Simulation summary

Within r²SCAN, monoclinic YHfNbO<sub>6</sub> (space group Pc) is found to have a crystallographic density D<sub>x</sub> of 7.04 g/cc, an E<sub>hull</sub> (compound itself excluded from the hull) of 42 meV per atom and a cohesive energy E<sub>c</sub> of 7.31 eV/atom.

tetragonal Li<sub>6</sub>PdBr<sub>8</sub> (space group I4/mmm) (nonmagnetic calculation) was studied in r²SCAN+rVV10, where its crystallographic density D<sub>x</sub> equals 4.07 g/cc and its cohesive energy E<sub>c</sub> equals 3.18 eV/atom.